Relaxed structures from a DFT study of Y on Al's site next to a vacancy of Al in Al2O3 (R-3c)

They can include metastable forms and reference structures, such as a clean host or a free molecule. Learned potentials proposed many of the starting structures, and made any amorphous part.

A periodic cell (Al74O114Y, charge -1), relaxed in HSE06:
189
Lattice="4.7529 10.9763 -4.3267 7.1293 -9.6043 -4.3267 -11.8822 -1.372 -4.3267" pbc="T T T"
O -0.727 -1.493 -11.884
O 1.641 0.116 -11.911
O -0.926 1.365 -11.892
Al -0.004 -0.019 -11.077
Al 0.015 -2.747 -10.574
Al -2.373 1.363 -10.583
Al 2.355 1.377 -10.578
O 5.454 -1.289 -9.792
O -1.649 -5.392 -9.726
O -3.821 -4.134 -9.737
O 0.933 -4.125 -9.732
O -1.593 -2.887 -9.713
O 3.096 -2.857 -9.738
O 0.739 -1.256 -9.739
O -4.034 -1.234 -9.73
O -1.47 -0.011 -9.719
O 3.274 0.009 -9.746
O -4.007 1.275 -9.714
O 0.709 1.264 -9.74
O 5.464 1.269 -9.688
O -1.648 2.874 -9.748
O 3.084 2.87 -9.731
O -3.812 4.138 -9.732
O 0.898 4.141 -9.746
O -1.588 5.437 -9.714
Al -4.772 -5.474 -8.987
Al -2.401 -1.426 -8.976
Al 0.005 -5.49 -8.889
Al 2.398 -1.36 -8.898
Al -0.011 2.741 -8.889
Al 4.74 2.726 -8.868
Al -4.735 2.757 -8.878
Al -2.221 7.013 -8.885
Al -4.768 -8.253 -8.438
Al -2.376 -4.142 -8.441
Al 2.388 -4.13 -8.42
Al 4.89 -0.06 -8.402
Al 9.401 -0.09 -8.395
Al -4.741 0.019 -8.443
Al 0.005 -0.011 -8.431
Al 2.386 4.127 -8.417
Al -2.371 4.159 -8.41
Al -4.738 8.227 -8.433
O -3.101 -2.653 -7.675
O -0.944 -9.591 -7.566
O -3.13 -8.332 -7.564
O -5.527 -6.79 -7.599
O -0.741 -6.744 -7.56
O 1.452 -5.496 -7.571
O -5.494 -4.286 -7.587
O -0.724 -4.244 -7.564
O 4.008 -4.245 -7.562
O 1.672 -2.642 -7.579
O -0.872 -1.414 -7.595
O 3.838 -1.377 -7.582
O -5.652 -1.307 -7.554
O 1.647 -0.115 -7.584
O -0.735 1.463 -7.574
O 4.028 1.485 -7.571
O 8.772 1.479 -7.579
O 1.451 2.742 -7.592
O -3.279 2.757 -7.592
O -5.467 4.005 -7.568
O -0.725 3.992 -7.581
O 4.024 4.015 -7.561
O 8.766 3.99 -7.567
O -7.825 5.579 -7.554
O -3.095 5.609 -7.562
O 1.656 5.606 -7.621
O -5.658 6.864 -7.57
O -3.103 8.144 -7.611
O -3.329 -5.488 -7.541
O 6.351 -2.711 -7.456
O 8.674 -1.381 -7.452
O -3.142 -0.165 -7.47
O 6.362 -0.036 -7.45
O -5.473 1.484 -7.542
O 6.207 2.767 -7.546
O -0.9 6.878 -7.451
Al -4.858 -2.778 -6.898
Al 2.39 1.368 -6.76
Al -7.175 -6.886 -6.74
Al -2.376 -6.857 -6.722
Al 2.361 -6.872 -6.733
Al 0.068 -2.791 -6.73
Al 4.749 -2.759 -6.729
Al 9.521 -2.743 -6.725
Al -7.172 1.384 -6.741
Al -2.376 1.381 -6.717
Al 7.122 1.375 -6.723
Al 0.026 5.446 -6.735
Al -4.742 5.492 -6.733
Al 4.787 5.483 -6.715
Al -2.45 9.603 -6.684
Al 7.127 -1.377 -6.469
Al -4.827 -5.634 -6.38
Al -2.215 -1.48 -6.369
Al 0.002 8.218 -6.379
Al 4.744 -5.503 -6.255
Al -7.238 -1.368 -6.321
Al 2.395 -1.368 -6.267
Al -9.533 2.758 -6.265
Al 2.353 -9.569 -6.223
Al -0.007 -5.5 -6.237
Al 0.014 2.737 -6.247
Al 4.748 2.748 -6.245
Al -4.748 2.758 -6.241
Al -2.397 6.812 -6.238
Al 2.433 6.872 -6.18
Al 7.151 6.893 -6.226
O -6.223 -2.652 -5.561
O -3.763 -2.187 -5.461
O -6.632 0.133 -5.457
O 0.733 6.735 -5.495
O 0.939 9.601 -5.475
O 3.099 -8.116 -5.393
O 0.906 -6.861 -5.387
O 5.664 -6.883 -5.415
O -1.66 -5.575 -5.394
O 3.1 -5.615 -5.402
O 7.835 -5.597 -5.419
O -8.735 -3.979 -5.415
O 0.764 -4.026 -5.408
O 5.435 -4.039 -5.374
O -3.802 -3.629 -5.445
O -1.356 -2.773 -5.393
O 3.286 -2.753 -5.413
O -8.829 -1.469 -5.433
O 0.759 -1.487 -5.413
O 5.481 -1.49 -5.377
O -1.677 0.036 -5.41
O 3.101 0.12 -5.44
O -8.649 1.418 -5.403
O 0.916 1.355 -5.424
O 5.666 1.423 -5.365
O -3.759 1.463 -5.429
O -6.407 2.632 -5.402
O -1.609 2.619 -5.4
O 3.087 2.643 -5.421
O -4.012 4.233 -5.406
O 0.74 4.224 -5.438
O 5.494 4.234 -5.395
O -1.457 5.466 -5.389
O 3.316 5.483 -5.403
O 5.502 6.755 -5.394
O 3.142 8.339 -5.351
Y -4.73 -0.392 -4.769
Al 4.751 -8.268 -4.567
Al 2.392 -4.138 -4.56
Al -9.514 0.017 -4.57
Al -0.004 -0.014 -4.566
Al 4.749 0.013 -4.627
Al -2.352 4.109 -4.554
Al 2.354 4.125 -4.571
Al 4.762 8.244 -4.533
Al -2.312 -4.072 -4.441
Al 2.368 -6.869 -4.086
Al 0.047 -2.74 -4.086
Al 4.722 -2.74 -4.119
Al -7.14 1.383 -4.077
Al -2.384 1.381 -4.073
Al 2.358 1.377 -4.116
Al 4.764 5.488 -4.079
Al -0.026 5.626 -4.089
O 3.994 -1.243 -3.294
O 1.454 0.003 -3.255
O -0.721 1.254 -3.261
O 3.994 1.269 -3.291
O 1.635 2.859 -3.262
O 3.823 4.122 -3.252
O 1.649 5.386 -3.268
O 1.668 -5.376 -3.232
O -0.873 -4.111 -3.218
O 3.835 -4.113 -3.236
O 1.667 -2.86 -3.241
O -0.693 -1.27 -3.239
O -3.219 0.015 -3.194
O -5.523 1.259 -3.201
O -3.109 2.853 -3.237
O -0.923 4.119 -3.247
O -3.059 -2.858 -3.073
O -5.495 -1.34 -3.002
Al 2.364 -1.374 -2.406
Al -2.313 -1.337 -2.353
Al -0.014 2.751 -2.431
Al 0.016 0.005 -1.917
O 0.927 -1.381 -1.084
O -1.613 -0.116 -1.066
O 0.723 1.493 -1.087

A periodic cell (Al74O114Y, charge -3), relaxed in HSE06:
189
Lattice="4.7529 10.9763 -4.3267 7.1293 -9.6043 -4.3267 -11.8822 -1.372 -4.3267" pbc="T T T"
O -0.729 -1.494 -11.901
O 1.636 0.105 -11.916
O -0.923 1.371 -11.897
Al -0.011 -0.02 -11.08
Al 0.011 -2.746 -10.582
Al -2.376 1.367 -10.579
Al 2.354 1.378 -10.581
O -1.632 -5.383 -9.751
O -3.817 -4.135 -9.754
O 5.442 -1.294 -9.776
O 0.915 4.072 -9.756
O 0.931 -4.124 -9.735
O -1.587 -2.877 -9.725
O 3.088 -2.858 -9.728
O 0.743 -1.263 -9.743
O -4.033 -1.242 -9.735
O -1.453 -0.016 -9.746
O 3.267 0.008 -9.741
O -4.017 1.275 -9.73
O 0.716 1.251 -9.742
O 5.46 1.271 -9.666
O -1.651 2.859 -9.74
O 3.101 2.853 -9.735
O -3.833 4.126 -9.733
O -1.647 5.398 -9.711
Al -4.76 -5.458 -8.921
Al 0.002 -5.487 -8.885
Al -2.402 -1.419 -8.948
Al 2.393 -1.36 -8.888
Al -4.739 2.742 -8.883
Al -0.005 2.737 -8.897
Al 4.737 2.733 -8.86
Al -2.22 6.996 -8.876
Al -4.768 -8.228 -8.425
Al -2.382 -4.141 -8.439
Al 2.383 -4.125 -8.411
Al 4.892 -0.06 -8.389
Al 9.395 -0.09 -8.411
Al -4.738 -0.023 -8.411
Al 0.004 -0.01 -8.436
Al 2.381 4.14 -8.435
Al -2.378 4.161 -8.418
Al -4.741 8.222 -8.439
O -3.056 -2.664 -7.673
O -0.948 -9.6 -7.564
O -3.124 -8.352 -7.57
O -5.5 -6.769 -7.567
O -0.74 -6.744 -7.563
O -3.293 -5.55 -7.641
O 1.453 -5.49 -7.567
O -5.488 -4.249 -7.588
O -0.717 -4.248 -7.572
O 4.005 -4.237 -7.554
O 1.66 -2.64 -7.573
O -0.863 -1.392 -7.587
O 3.832 -1.377 -7.579
O -3.068 -0.097 -7.596
O 1.647 -0.113 -7.581
O -0.717 1.48 -7.585
O 4.03 1.481 -7.56
O 8.772 1.482 -7.583
O 1.461 2.742 -7.585
O -3.284 2.77 -7.597
O -5.477 4.002 -7.565
O -0.726 3.997 -7.584
O 4.02 4.009 -7.561
O 8.776 4.007 -7.561
O -7.83 5.583 -7.567
O 1.652 5.59 -7.595
O -5.665 6.86 -7.573
O -3.121 8.134 -7.591
O 6.346 -2.704 -7.458
O 8.672 -1.379 -7.463
O -5.663 -1.344 -7.538
O -5.473 1.479 -7.539
O 6.207 2.77 -7.539
O -3.109 5.603 -7.549
O 6.367 -0.033 -7.446
O -0.924 6.871 -7.432
Al 2.393 1.369 -6.753
Al -7.142 -6.857 -6.724
Al -2.388 -6.857 -6.732
Al 2.359 -6.855 -6.717
Al 0.035 -2.782 -6.727
Al 4.752 -2.752 -6.706
Al 9.517 -2.735 -6.722
Al -7.183 1.378 -6.743
Al -2.364 1.391 -6.74
Al 7.125 1.375 -6.704
Al 0.022 5.446 -6.736
Al -4.752 5.49 -6.729
Al 4.765 5.49 -6.729
Al -2.461 9.596 -6.673
Al -4.704 -2.834 -6.609
Al 7.132 -1.378 -6.452
Al -2.247 -1.412 -6.351
Al -0.009 8.218 -6.385
Al -4.764 -5.544 -6.286
Al -7.204 -1.389 -6.324
Al 2.388 -1.371 -6.256
Al 0.02 2.742 -6.253
Al -9.545 2.77 -6.26
Al 2.429 6.855 -6.253
Al 2.346 -9.559 -6.202
Al -0.026 -5.495 -6.225
Al 4.749 -5.49 -6.245
Al 4.75 2.745 -6.239
Al -4.746 2.759 -6.247
Al -2.407 6.81 -6.23
Al 7.146 6.884 -6.229
O -3.724 -1.753 -5.569
O -4.008 -4.169 -5.536
O -6.239 -2.644 -5.486
O -6.687 0.147 -5.46
O 0.731 6.739 -5.502
O 0.936 9.602 -5.476
O 3.096 -8.104 -5.376
O 5.659 -6.876 -5.407
O 0.905 -6.846 -5.369
O -1.666 -5.597 -5.406
O 3.099 -5.603 -5.397
O 7.819 -5.598 -5.429
O -8.751 -3.986 -5.41
O 0.754 -4.024 -5.407
O 5.442 -4.036 -5.364
O -1.395 -2.784 -5.409
O 3.285 -2.748 -5.407
O -8.833 -1.476 -5.437
O 0.746 -1.491 -5.411
O 5.47 -1.488 -5.394
O -1.621 0.107 -5.43
O 3.105 0.116 -5.431
O -8.672 1.432 -5.398
O 0.927 1.362 -5.422
O 5.666 1.42 -5.358
O -3.74 1.481 -5.446
O -6.405 2.633 -5.399
O -1.601 2.647 -5.405
O 3.09 2.646 -5.417
O -4.017 4.236 -5.401
O 0.735 4.225 -5.431
O 5.488 4.233 -5.394
O -1.463 5.469 -5.379
O 3.311 5.482 -5.405
O 5.494 6.753 -5.397
O 3.125 8.334 -5.381
Y -4.784 -0.321 -4.72
Al 4.755 -8.262 -4.56
Al 2.387 -4.118 -4.554
Al -2.545 -4.035 -4.575
Al -9.52 0.01 -4.577
Al 0.002 -0.012 -4.572
Al 4.774 0.003 -4.598
Al 2.352 4.129 -4.571
Al -2.354 4.112 -4.546
Al 4.744 8.241 -4.549
Al 2.371 -6.859 -4.071
Al -0.013 -2.773 -4.092
Al 4.767 -2.729 -4.088
Al -7.161 1.391 -4.073
Al -2.372 1.384 -4.09
Al 2.362 1.376 -4.115
Al 4.758 5.488 -4.088
Al -0.027 5.635 -4.089
O -0.712 -1.266 -3.251
O 3.984 -1.251 -3.284
O 1.448 0.001 -3.258
O -0.716 1.265 -3.255
O 3.986 1.269 -3.293
O 1.633 2.86 -3.263
O 3.821 4.121 -3.255
O 1.647 5.388 -3.271
O 1.659 -5.372 -3.229
O -0.908 -4.121 -3.225
O 3.827 -4.106 -3.233
O 1.642 -2.861 -3.244
O -3.217 0.053 -3.168
O -5.556 1.293 -3.155
O -3.109 2.859 -3.235
O -0.926 4.125 -3.243
O -3.111 -2.856 -3.11
O -5.512 -1.331 -2.962
Al 2.358 -1.379 -2.41
Al -2.336 -1.336 -2.379
Al -0.013 2.759 -2.421
Al 0.004 0.006 -1.923
O 0.914 -1.382 -1.092
O -1.619 -0.116 -1.065
O 0.716 1.49 -1.088

A periodic cell (Al74O114Y, charge -1), relaxed in DD-r2SCAN (32.2% exact exchange):
189
Lattice="4.7188 10.8976 -4.2966 7.0782 -9.5354 -4.2966 -11.797 -1.3622 -4.2966" pbc="T T T"
O -0.724 -1.478 -11.797
O 1.627 0.117 -11.824
O -0.919 1.359 -11.805
Al -0.006 -0.016 -10.994
Al 0.013 -2.725 -10.498
Al -2.357 1.357 -10.505
Al 2.338 1.37 -10.5
O -1.637 -5.351 -9.655
O -3.796 -4.101 -9.665
O 0.924 -4.092 -9.66
O 3.072 -2.832 -9.666
O 5.414 -1.278 -9.719
O -4.005 -1.223 -9.656
O 0.732 -1.246 -9.667
O 3.249 0.011 -9.674
O 0.704 1.258 -9.668
O -1.635 2.855 -9.676
O 3.062 2.851 -9.659
O -3.785 4.111 -9.66
O 0.892 4.116 -9.672
O -1.583 -2.864 -9.642
O -1.462 -0.008 -9.646
O -3.978 1.269 -9.641
O 5.425 1.263 -9.619
O -1.578 5.401 -9.643
Al -4.738 -5.433 -8.916
Al -2.384 -1.413 -8.907
Al 0.004 -5.448 -8.822
Al 2.379 -1.348 -8.831
Al -4.702 2.74 -8.812
Al -0.012 2.725 -8.822
Al 4.706 2.708 -8.802
Al -2.206 6.964 -8.817
Al -4.735 -8.189 -8.374
Al -2.359 -4.111 -8.38
Al 2.37 -4.097 -8.358
Al -4.709 0.022 -8.381
Al 0.004 -0.008 -8.369
Al 2.369 4.099 -8.354
Al -4.705 8.171 -8.37
Al 4.854 -0.058 -8.342
Al 9.332 -0.085 -8.334
Al -2.354 4.131 -8.348
O -3.081 -2.633 -7.618
O 1.645 5.567 -7.56
O -3.082 8.088 -7.551
O -0.938 -9.519 -7.509
O -3.109 -8.269 -7.506
O -5.485 -6.736 -7.539
O -0.737 -6.694 -7.503
O 1.442 -5.454 -7.514
O -3.304 -5.445 -7.486
O -5.457 -4.251 -7.531
O -0.72 -4.21 -7.507
O 3.978 -4.21 -7.505
O 1.658 -2.621 -7.522
O -0.869 -1.401 -7.538
O 3.81 -1.364 -7.524
O -5.611 -1.293 -7.493
O 1.633 -0.111 -7.527
O -5.435 1.475 -7.485
O -0.732 1.454 -7.516
O 3.998 1.475 -7.515
O 8.709 1.472 -7.521
O -3.256 2.74 -7.535
O 1.44 2.724 -7.534
O 6.163 2.75 -7.489
O -5.429 3.979 -7.511
O -0.721 3.966 -7.524
O 3.995 3.989 -7.504
O 8.704 3.966 -7.509
O -7.77 5.542 -7.498
O -3.074 5.572 -7.505
O -5.619 6.818 -7.513
O 6.304 -2.689 -7.402
O 8.612 -1.368 -7.398
O -3.124 -0.163 -7.408
O 6.315 -0.032 -7.395
O -0.893 6.831 -7.397
Al -4.824 -2.756 -6.848
Al -7.121 -6.832 -6.687
Al -2.36 -6.805 -6.67
Al 2.344 -6.82 -6.681
Al 0.066 -2.768 -6.679
Al 4.714 -2.736 -6.677
Al 9.451 -2.721 -6.674
Al -7.123 1.377 -6.689
Al -2.36 1.374 -6.665
Al 2.372 1.36 -6.707
Al 7.071 1.368 -6.672
Al 0.024 5.409 -6.683
Al 4.752 5.445 -6.663
Al -4.709 5.456 -6.681
Al -2.432 9.538 -6.634
Al 7.075 -1.364 -6.419
Al -4.789 -5.582 -6.327
Al -2.202 -1.471 -6.319
Al -7.189 -1.354 -6.273
Al 0.001 8.162 -6.33
Al 2.337 -9.497 -6.179
Al -0.007 -5.458 -6.19
Al 4.709 -5.459 -6.208
Al 2.376 -1.356 -6.22
Al -9.466 2.741 -6.218
Al -4.715 2.742 -6.194
Al 0.013 2.72 -6.2
Al 4.713 2.73 -6.199
Al -2.381 6.767 -6.191
Al 7.1 6.845 -6.179
Al 2.415 6.823 -6.134
O -6.18 -2.63 -5.516
O 0.728 6.69 -5.452
O 3.077 -8.055 -5.352
O 5.622 -6.829 -5.372
O 3.078 -5.571 -5.36
O 7.778 -5.554 -5.377
O -1.647 -5.532 -5.352
O 0.758 -3.995 -5.366
O -8.673 -3.949 -5.372
O -3.776 -3.62 -5.409
O -1.348 -2.753 -5.352
O 3.261 -2.73 -5.37
O -3.739 -2.189 -5.42
O -8.767 -1.456 -5.39
O 0.751 -1.473 -5.371
O -1.669 0.034 -5.366
O -6.59 0.135 -5.414
O 3.078 0.121 -5.397
O 0.907 1.347 -5.381
O -8.591 1.411 -5.361
O -3.733 1.461 -5.386
O -6.362 2.617 -5.361
O -1.597 2.603 -5.357
O 3.065 2.627 -5.379
O -3.983 4.206 -5.364
O 0.734 4.195 -5.396
O 5.455 4.205 -5.353
O 3.292 5.445 -5.361
O 5.463 6.709 -5.352
O 0.931 9.535 -5.433
O 0.898 -6.809 -5.345
O 5.396 -4.006 -5.333
O 5.442 -1.475 -5.335
O 5.624 1.415 -5.324
O -1.448 5.429 -5.349
O 3.118 8.281 -5.312
Y -4.693 -0.393 -4.744
Al 4.713 0.016 -4.589
Al 4.717 -8.205 -4.53
Al 2.374 -4.106 -4.522
Al -9.448 0.02 -4.533
Al -0.006 -0.012 -4.529
Al -2.335 4.083 -4.517
Al 2.337 4.097 -4.534
Al 4.727 8.188 -4.497
Al -2.296 -4.042 -4.405
Al 2.351 -6.817 -4.054
Al 0.046 -2.719 -4.053
Al 4.688 -2.718 -4.087
Al 2.339 1.37 -4.084
Al -0.025 5.588 -4.058
Al -7.089 1.375 -4.045
Al -2.368 1.375 -4.039
Al 4.729 5.451 -4.047
O 3.965 -1.232 -3.265
O 3.963 1.263 -3.264
O 1.655 -5.335 -3.205
O -0.867 -4.08 -3.191
O 3.808 -4.08 -3.209
O 1.655 -2.836 -3.214
O -0.689 -1.26 -3.212
O -3.195 0.017 -3.166
O 1.444 0.004 -3.228
O -0.717 1.248 -3.233
O -5.484 1.254 -3.175
O -3.087 2.836 -3.209
O 1.622 2.84 -3.235
O -0.915 4.093 -3.221
O 3.796 4.095 -3.225
O 1.636 5.35 -3.24
O -3.039 -2.836 -3.051
O -5.457 -1.329 -2.979
Al 2.346 -1.362 -2.384
Al -0.014 2.735 -2.408
Al -2.297 -1.326 -2.332
Al 0.015 0.007 -1.9
O 0.918 -1.369 -1.072
O -1.602 -0.112 -1.054
O 0.717 1.484 -1.075

A periodic cell (Al74O114Y, charge -3), relaxed in DD-r2SCAN (32.2% exact exchange):
189
Lattice="4.7188 10.8976 -4.2966 7.0782 -9.5354 -4.2966 -11.797 -1.3622 -4.2966" pbc="T T T"
O -0.724 -1.481 -11.815
O 1.624 0.106 -11.829
O -0.915 1.364 -11.811
Al -0.01 -0.018 -10.999
Al 0.011 -2.724 -10.507
Al -2.358 1.359 -10.504
Al 2.338 1.371 -10.504
O -1.62 -5.343 -9.68
O -3.79 -4.103 -9.683
O 0.924 -4.092 -9.664
O -1.575 -2.854 -9.655
O 3.066 -2.834 -9.657
O 0.739 -1.253 -9.672
O 5.404 -1.283 -9.704
O -4.002 -1.232 -9.664
O -1.443 -0.014 -9.675
O 3.243 0.01 -9.67
O 0.711 1.245 -9.671
O -3.986 1.268 -9.658
O -1.638 2.839 -9.669
O 3.08 2.834 -9.664
O 0.909 4.044 -9.685
O -3.806 4.098 -9.662
O 5.422 1.265 -9.597
O -1.635 5.361 -9.642
Al -4.726 -5.417 -8.855
Al -2.384 -1.408 -8.881
Al 0.003 -5.446 -8.819
Al 2.376 -1.349 -8.822
Al -4.704 2.725 -8.817
Al -0.004 2.719 -8.831
Al 4.704 2.715 -8.796
Al -2.201 6.947 -8.809
Al -4.733 -8.167 -8.364
Al -2.364 -4.111 -8.378
Al 2.367 -4.093 -8.35
Al 9.328 -0.086 -8.351
Al 0.005 -0.007 -8.375
Al -2.36 4.132 -8.357
Al 2.365 4.113 -8.374
Al -4.706 8.165 -8.377
Al 4.857 -0.058 -8.329
Al -4.702 -0.02 -8.35
O -3.269 -5.507 -7.584
O -3.034 -2.645 -7.616
O -0.941 -9.529 -7.508
O -3.102 -8.289 -7.513
O -5.461 -6.719 -7.511
O -0.735 -6.694 -7.507
O 1.444 -5.448 -7.511
O -5.448 -4.215 -7.531
O -0.711 -4.215 -7.517
O 3.977 -4.203 -7.498
O 1.648 -2.62 -7.517
O -0.855 -1.381 -7.532
O 3.805 -1.365 -7.522
O -5.619 -1.329 -7.476
O -3.047 -0.095 -7.537
O 1.636 -0.11 -7.525
O -5.433 1.469 -7.482
O -0.711 1.471 -7.529
O 4.002 1.471 -7.505
O 8.71 1.474 -7.526
O 1.452 2.724 -7.529
O -3.259 2.752 -7.541
O 6.165 2.752 -7.483
O -5.437 3.976 -7.509
O -0.72 3.971 -7.529
O 3.993 3.982 -7.505
O 8.713 3.981 -7.506
O -7.774 5.544 -7.511
O -3.086 5.565 -7.494
O 1.641 5.551 -7.537
O -5.624 6.813 -7.518
O -3.098 8.078 -7.533
O 6.301 -2.683 -7.404
O 8.612 -1.367 -7.409
O 6.322 -0.03 -7.392
O -0.916 6.824 -7.378
Al -7.09 -6.806 -6.673
Al -2.37 -6.805 -6.681
Al 2.344 -6.804 -6.667
Al 0.036 -2.76 -6.676
Al 4.719 -2.729 -6.656
Al 9.45 -2.714 -6.672
Al -7.132 1.371 -6.693
Al -2.346 1.384 -6.688
Al 2.377 1.361 -6.702
Al 7.076 1.367 -6.654
Al 0.022 5.409 -6.686
Al -4.717 5.453 -6.679
Al 4.732 5.453 -6.679
Al -4.667 -2.814 -6.559
Al -2.442 9.53 -6.623
Al 7.082 -1.366 -6.404
Al -7.153 -1.376 -6.276
Al -2.227 -1.401 -6.303
Al -0.008 8.161 -6.336
Al 2.331 -9.488 -6.158
Al -4.731 -5.504 -6.24
Al -0.025 -5.454 -6.179
Al 4.716 -5.448 -6.2
Al 2.372 -1.359 -6.21
Al -4.712 2.742 -6.201
Al 0.021 2.725 -6.207
Al 4.717 2.727 -6.194
Al -9.477 2.753 -6.214
Al -2.389 6.765 -6.184
Al 2.412 6.806 -6.206
Al 7.096 6.837 -6.184
O -3.979 -4.142 -5.492
O -3.687 -1.749 -5.523
O 0.727 6.693 -5.46
O 5.619 -6.824 -5.367
O -1.653 -5.554 -5.365
O 3.079 -5.56 -5.356
O 7.764 -5.554 -5.388
O -8.686 -3.956 -5.368
O 0.751 -3.995 -5.366
O -1.381 -2.763 -5.369
O 3.262 -2.725 -5.366
O -6.192 -2.619 -5.441
O -8.769 -1.463 -5.396
O 0.743 -1.478 -5.37
O 5.433 -1.474 -5.352
O -6.647 0.149 -5.419
O -1.608 0.108 -5.388
O 3.084 0.117 -5.39
O -8.613 1.426 -5.356
O 0.921 1.354 -5.381
O -3.711 1.476 -5.404
O -6.358 2.617 -5.359
O -1.587 2.632 -5.364
O 3.07 2.629 -5.376
O -3.987 4.208 -5.36
O 0.731 4.196 -5.39
O 5.45 4.203 -5.353
O 3.288 5.444 -5.365
O 5.456 6.707 -5.356
O 0.93 9.536 -5.434
O 3.075 -8.045 -5.336
O 0.899 -6.795 -5.329
O 5.405 -4.005 -5.324
O 5.627 1.411 -5.317
O -1.452 5.432 -5.341
O 3.104 8.275 -5.342
Y -4.751 -0.321 -4.693
Al 4.74 0.006 -4.561
Al 4.721 -8.2 -4.525
Al 2.372 -4.087 -4.518
Al -2.526 -4.002 -4.538
Al -9.452 0.012 -4.541
Al 0.004 -0.009 -4.536
Al -2.336 4.085 -4.511
Al 2.336 4.101 -4.535
Al 4.711 8.184 -4.514
Al -0.011 -2.752 -4.061
Al 4.734 -2.707 -4.056
Al -2.355 1.376 -4.059
Al 2.346 1.368 -4.085
Al 4.724 5.45 -4.058
Al -0.025 5.597 -4.059
Al 2.355 -6.808 -4.041
Al -7.11 1.383 -4.043
O 3.958 -1.24 -3.256
O 3.958 1.263 -3.268
O 1.648 -5.332 -3.204
O -0.899 -4.09 -3.199
O 3.802 -4.075 -3.208
O 1.631 -2.838 -3.218
O -0.706 -1.256 -3.226
O 1.44 0.003 -3.232
O -0.711 1.258 -3.229
O -3.085 2.841 -3.209
O 1.622 2.841 -3.237
O -0.917 4.098 -3.218
O 3.795 4.094 -3.229
O 1.636 5.352 -3.245
O -3.088 -2.833 -3.085
O -3.192 0.054 -3.142
O -5.516 1.287 -3.131
O -5.472 -1.321 -2.938
Al 2.342 -1.367 -2.389
Al -2.318 -1.326 -2.36
Al -0.012 2.742 -2.401
Al 0.004 0.008 -1.907
O 0.908 -1.371 -1.081
O -1.606 -0.113 -1.054
O 0.712 1.481 -1.078
